DFT results

[harmonic transition-state theory on RPBE//rev-vdW-DF2] reaction ZrI2* → ZrI* + I* on Si-terminated ZrSi2(021) (axes c < a < b): log10(kf/s⁻¹) at 200 °C = 6.9, log10(kf/s⁻¹) at 300 °C = 7.9, log10(kf/s⁻¹) at 400 °C = 8.5, log10 of the site-normalized backward rate constant in s⁻¹ at unit coverages, 300 °C = 7.1
[harmonic transition-state theory on optB88-vdW//rev-vdW-DF2] the reaction HCN* → CH* + N* on Mo/N-terminated β-Mo2N(001) (remark: the same calculation in rev-vdW-DF2 missed its lab check on barriers): log10(kf/s⁻¹) at 200 °C = -4.8, log10(kf/s⁻¹) at 300 °C = -1.6, log10(kf/s⁻¹) at 400 °C = 0.6, log10 of the site-normalized backward rate constant in s⁻¹ at unit coverages, 300 °C = -10.2, log10 γ at 300 °C, γ = reaction probability per gas-surface collision = 0.0
[harmonic transition-state theory on rev-vdW-DF2] AlH(CH₃)₂F(ads) → AlH(CH₃)₂(ads) + F(ads) on Al-terminated Al₃Ta(110) (remark: this method missed its lab check on barriers): log10(kf/s⁻¹) at 200 °C = 6.4, log10(kf/s⁻¹) at 300 °C = 7.5, log10(kf/s⁻¹) at 400 °C = 8.2, log10 of the site-normalized backward rate constant in s⁻¹ at unit coverages, 300 °C = 10.5
[harmonic transition-state theory on r²SCAN+rVV10//rev-vdW-DF2] reaction H2* → 2 H* on Al-terminated RuAl(100) precovered with 7.4 Al per nm², 1.07 nm² cell (remark: the same calculation in rev-vdW-DF2 missed its lab check on clean surfaces' barriers; a stray imaginary mode, so a lower structure may lie near): log10(kf/s⁻¹) at 200 °C = 2.5, log10(kf/s⁻¹) at 300 °C = 3.8, log10(kf/s⁻¹) at 400 °C = 4.6
[harmonic transition-state theory on rev-vdW-DF2] elementary step cyclo[C(CH₂CH₃)(SiCl)CHCHCHCH]* → C5H4Et* + SiCl* on δ-Ni₂Si(100) (Ni termination, cell axes b < a < c) (remark: this method missed its lab check on barriers; a lower path, on which other bonds change too, may exist): log10(kf/s⁻¹) at 200 °C = 4.5, log10(kf/s⁻¹) at 300 °C = 6.1, log10(kf/s⁻¹) at 400 °C = 7.1, log10 of the site-normalized backward rate constant in s⁻¹ at unit coverages, 300 °C = 2.6
[harmonic transition-state theory on optB88-vdW//rev-vdW-DF2] scission of Al(C₂H₅)F* into Al(C₂H₅)* and F* on γ-TiAl(110) terminated by Al (remark: the same calculation in rev-vdW-DF2 missed its lab check on barriers): log10(kf/s⁻¹) at 200 °C = 8.8, log10(kf/s⁻¹) at 300 °C = 9.5, log10(kf/s⁻¹) at 400 °C = 10.1, log10 of the site-normalized backward rate constant in s⁻¹ at unit coverages, 300 °C = 11.9
[harmonic transition-state theory on rev-vdW-DF2] the reaction SiCl2I2* → SiClI2* + Cl* on Si/Ti-terminated C54-TiSi2(131) (axes a < b < c) (remark: this method missed its lab check on barriers; an adsorbate has partly split; it probably has a faster way to split): log10(kf/s⁻¹) at 200 °C = 12.6, log10(kf/s⁻¹) at 300 °C = 12.6, log10(kf/s⁻¹) at 400 °C = 12.6
[harmonic transition-state theory on RPBE//rev-vdW-DF2] scission of surface-bound Mo(CO)₆ into surface-bound Mo(CO)₅ and CO on Mo(110) predosed with H to 11.4 atoms/nm², 1.75 nm² cell (remark: may be too fast, as any rise to the separated fragments isn't counted): log10(kf/s⁻¹) at 200 °C = 13.0, log10(kf/s⁻¹) at 300 °C = 13.1, log10(kf/s⁻¹) at 400 °C = 13.1, log10 of the reactive uptake coefficient at 300 °C, excluding site blocking by the layer = 0.0